Simulation summary

Formula & Space group & Functional & Energy of formation [eV per atom] \\
\hline
monoclinic NiLa$_{2}$Si & P2$_{1}$/m & r2SCAN & -0.6 \\
rhombohedral PdHgF$_{6}$ & R$\bar{3}$ & r2SCAN+rVV10 & -1.6 \\